Formula  Space group  System  Method  Remark  Result
TiSnTaS6 (titanium tin tantalum sulfide)  P3m1  on the lattice of TiSnTaSe6  HSE06+D3(BJ)  -  theoretical band gap 0.0 eV
NbGeO4  Cmmm  +2% biaxial strain in the (001) plane, other dimensions held  SCAN  -  theoretical band gap 0.0 eV
Ta4WCr3N4 (tantalum tungsten chromium nitride)  Amm2  -  PBEsol  -  θ_D from the mean sound velocity 545.0 K
Ti6Bi2P  P-62m  -  HSE06  -  mean density of states in a window of roughly ±0.2 eV centred on E_F 0.530 states/eV per atom
Ba2UCoS6  Fm-3m  -  SevenNet-l3i5 (machine-learned potential)  without LO-TO splitting  highest Γ-point phonon frequency 342 cm^-1
LaCu2BiO2Se2  Cmm2  -  rSCAN  -  theoretical band gap 1.2 eV
Sc2S2Se  R3m  -  PET-OMAD-S+D3(BJ) (machine-learned potential)  -  mean atomic volume 20 Å^3/atom
Ca4Hf3O10 (calcium hafnium oxide)  I4/mmm  -  LDA+U  -  theoretical band gap 3.4 eV
LaYO2Te  I4mm  -2.4% biaxial strain in the (001) plane  r2SCANh  -  theoretical band gap 2.5 eV
TiNbAs (titanium niobium arsenide)  P4/nmm  -  HISS  without LO-TO splitting  highest Γ-point phonon frequency 311 cm^-1
TiVSi (titanium vanadium silicide)  P4/nmm  -  LAK  -  E_f -0.7 eV per atom
scheelite-type YVO4  -  -1.2% biaxial strain in the (100) plane  PBEsol  doubtful  electron band mass 3.02 m_0
C14H10Br2  P2_1/c  at 1.5 GPa  r2SCAN+D3(BJ)  -  electron band mass 2.50 m_0
NaScSe2 (sodium scandium selenide)  P6_3/mmc  -  PET-OMAD-S (machine-learned potential)  -  bulk modulus B_0 46 GPa
NbWGe2Si2  C2/m  -1.6% biaxial strain in the (001) plane  revTPSS  -  mean density of states in a window of roughly ±0.2 eV centred on E_F 0.268 states/eV per atom
CsPbCl3 (cesium lead chloride)  Pm-3m  on the lattice of CsPbBr3  GLLB-SC  -  theoretical minimum direct energy gap 4.412 eV